Computed values

Calculations on MgMnCu4Zn2 (space group No. 123) with PBEsol+DMFT yield a largest paramagnetic-state d-shell local moment at long times of 3.312 μB and a maximum short-time (τ = 0) d-shell moment of 3.470 μB.
With PBEsol+DMFT, we obtain for Mo2VSe4Te2 (space group No. 156) a largest paramagnetic-state d-shell local moment at long times of 0.846 μB, a maximum short-time (τ = 0) d-shell moment of 2.054 μB and a quasiparticle mass enhancement of 1.599.
Calculations on LaCoGe (space group No. 129) with PBEsol+DMFT yield a largest paramagnetic-state d-shell local moment at long times of 0.410 μB, a maximum short-time (τ = 0) d-shell moment of 1.470 μB and a quasiparticle mass enhancement of 1.734.
With PBEsol+DMFT, we obtain for CoPdSe3 (space group No. 161) a largest paramagnetic-state d-shell local moment at long times of 0.300 μB, a maximum short-time (τ = 0) d-shell moment of 1.445 μB and a quasiparticle mass enhancement of 1.312.
With PBEsol+DMFT, we obtain for Sc2MnNi2 (space group No. 71) (remark: not the ground state) a largest paramagnetic-state d-shell local moment at long times of 3.336 μB and a maximum short-time (τ = 0) d-shell moment of 3.516 μB.
With PBEsol+DMFT, we obtain for TiVS2Se2 (space group No. 164) a largest paramagnetic-state d-shell local moment at long times of 0.665 μB, a maximum short-time (τ = 0) d-shell moment of 1.952 μB and a quasiparticle mass enhancement of 1.643.
With PBEsol+DMFT, we obtain for MnRh2Se4 (space group No. 12) a largest paramagnetic-state d-shell local moment at long times of 4.249 μB and a maximum short-time (τ = 0) d-shell moment of 4.316 μB.
With PBEsol+DMFT, we obtain for NiZnC6N6 (space group Fm-3m) a largest paramagnetic-state d-shell local moment at long times of 0.000 μB and a maximum short-time (τ = 0) d-shell moment of 1.070 μB.
Calculations on TiTaGe (space group No. 129) with PBEsol+DMFT yield a largest paramagnetic-state d-shell local moment at long times of 0.141 μB, a maximum short-time (τ = 0) d-shell moment of 1.637 μB and a quasiparticle mass enhancement of 1.134.
Calculations on Fe2AlB2 MAB phase (+5.4% shear strain between [100] and [001]) with PBEsol+DMFT yield a largest paramagnetic-state d-shell local moment at long times of 0.657 μB, a maximum short-time (τ = 0) d-shell moment of 1.765 μB and a quasiparticle mass enhancement of 2.125.
Calculations on CV2 (space group No. 164) (-2% biaxial strain in the (11-20) plane) with PBEsol+DMFT yield a largest paramagnetic-state d-shell local moment at long times of 0.109 μB, a maximum short-time (τ = 0) d-shell moment of 1.761 μB and a quasiparticle mass enhancement of 1.191.
Calculations on BaCu3O4 (space group No. 65) with PBEsol+DMFT yield a largest paramagnetic-state d-shell local moment at long times of 0.444 μB, a maximum short-time (τ = 0) d-shell moment of 0.905 μB and a quasiparticle mass enhancement of 3.014.
With PBEsol+DMFT, we obtain for Ru2B3 (space group No. 194) (at 15 GPa) a largest paramagnetic-state d-shell local moment at long times of 0.041 μB, a maximum short-time (τ = 0) d-shell moment of 1.504 μB and a quasiparticle mass enhancement of 1.104.
Calculations on ordered W0.5Mo0.5IrCo2 (space group No. 38) with PBEsol+DMFT yield a largest paramagnetic-state d-shell local moment at long times of 0.363 μB, a maximum short-time (τ = 0) d-shell moment of 1.769 μB and a quasiparticle mass enhancement of 1.516.
With PBEsol+DMFT, we obtain for D019 Fe3Ga (space group P63/mmc) (+2% uniaxial strain along [0001]) a largest paramagnetic-state d-shell local moment at long times of 1.522 μB, a maximum short-time (τ = 0) d-shell moment of 2.212 μB and a quasiparticle mass enhancement of 3.915.
With PBEsol+DMFT, we obtain for CrIr2Ni (space group No. 119) a largest paramagnetic-state d-shell local moment at long times of 1.208 μB, a maximum short-time (τ = 0) d-shell moment of 2.352 μB and a quasiparticle mass enhancement of 1.774.
Calculations on Co3Ni (space group P-6m2) with PBEsol+DMFT yield a largest paramagnetic-state d-shell local moment at long times of 0.743 μB, a maximum short-time (τ = 0) d-shell moment of 1.603 μB and a quasiparticle mass enhancement of 2.077.
With PBEsol+DMFT, we obtain for Na2MnSiSe4 (space group No. 81) (-0.5% biaxial strain in the (100) plane) a largest paramagnetic-state d-shell local moment at long times of 4.753 μB and a maximum short-time (τ = 0) d-shell moment of 4.779 μB.
Calculations on Cr5NiTe8 (space group No. 10) (-1% biaxial strain in the (001) plane) with PBEsol+DMFT yield a largest paramagnetic-state d-shell local moment at long times of 3.424 μB and a maximum short-time (τ = 0) d-shell moment of 3.649 μB.
With PBEsol+DMFT, we obtain for Cr2N (space group No. 141) a largest paramagnetic-state d-shell local moment at long times of 0.513 μB, a maximum short-time (τ = 0) d-shell moment of 2.054 μB and a quasiparticle mass enhancement of 1.629.
With PBEsol+DMFT, we obtain for MnPbSb2O8 (space group No. 65) a largest paramagnetic-state d-shell local moment at long times of 3.857 μB and a maximum short-time (τ = 0) d-shell moment of 3.936 μB.
Calculations on Co4PtCu (space group No. 25) with PBEsol+DMFT yield a largest paramagnetic-state d-shell local moment at long times of 1.010 μB, a maximum short-time (τ = 0) d-shell moment of 1.681 μB and a quasiparticle mass enhancement of 2.431.
With PBEsol+DMFT, we obtain for CrPt2 (space group No. 71) (remark: not the ground state) a largest paramagnetic-state d-shell local moment at long times of 1.469 μB, a maximum short-time (τ = 0) d-shell moment of 2.576 μB and a quasiparticle mass enhancement of 2.261.
Calculations on CuAl2-type FeGe2 with PBEsol+DMFT yield a largest paramagnetic-state d-shell local moment at long times of 0.799 μB, a maximum short-time (τ = 0) d-shell moment of 1.832 μB and a quasiparticle mass enhancement of 2.279.
Calculations on Fe2ZnSi (space group P4/mmm) with PBEsol+DMFT yield a largest paramagnetic-state d-shell local moment at long times of 0.529 μB, a maximum short-time (τ = 0) d-shell moment of 1.708 μB and a quasiparticle mass enhancement of 1.671.
With PBEsol+DMFT, we obtain for Pd2Se3 (space group No. 166) a largest paramagnetic-state d-shell local moment at long times of 0.038 μB, a maximum short-time (τ = 0) d-shell moment of 0.922 μB and a quasiparticle mass enhancement of 1.059.
With PBEsol+DMFT, we obtain for MnFe2PtPd2 (space group No. 99) (on the lattice of MnFe2PtNi2) a largest paramagnetic-state d-shell local moment at long times of 3.333 μB and a maximum short-time (τ = 0) d-shell moment of 3.545 μB.
With PBEsol+DMFT, we obtain for Hf4RuRh (space group No. 123) a largest paramagnetic-state d-shell local moment at long times of 0.057 μB, a maximum short-time (τ = 0) d-shell moment of 1.456 μB and a quasiparticle mass enhancement of 1.034.
Calculations on CrRhPd6 (space group No. 123) (-3% biaxial strain in the (110) plane) with PBEsol+DMFT yield a largest paramagnetic-state d-shell local moment at long times of 4.056 μB and a maximum short-time (τ = 0) d-shell moment of 4.194 μB.
Calculations on Cs2ScRuO6 (space group Fm-3m) with PBEsol+DMFT yield a largest paramagnetic-state d-shell local moment at long times of 0.379 μB, a maximum short-time (τ = 0) d-shell moment of 1.734 μB and a quasiparticle mass enhancement of 1.203.
Calculations on Nb5Mn4Ru (space group P4/mmm) with PBEsol+DMFT yield a largest paramagnetic-state d-shell local moment at long times of 0.189 μB, a maximum short-time (τ = 0) d-shell moment of 1.831 μB and a quasiparticle mass enhancement of 1.228.
With PBEsol+DMFT, we obtain for Ga4Fe4C (space group I4/mmm) a largest paramagnetic-state d-shell local moment at long times of 1.159 μB, a maximum short-time (τ = 0) d-shell moment of 2.006 μB and a quasiparticle mass enhancement of 2.162.